First-principles data

AM05 predicts that Fe_Pt in H5K3Pt in P4/mbm (1 in 4) has a M_tot per cell of 2 Bohr magnetons and a largest local magnetic moment (spin contribution) of 2.006 Bohr magnetons.

HSE06 predicts that the BiISr2 (11-20) surface in R-3m (7.3 Å film) has an E_surf of 0.55 J m-2.

r2SCAN+SOC predicts that the CaGeZn (11-20) surface in P6_3/mmc (6.4 Å film) has a mean density of states in a window of roughly ±0.2 eV centred on E_F of 0.433 states/eV per atom.

r²SCAN gives V_Cu^0 (next to 4 Ag and 8 Cu) in AgCu6Pt in P4/mmm (32-atom cell) a mean density of states in a window of roughly ±0.4 eV centred on E_F of 0.280 states/eV per atom.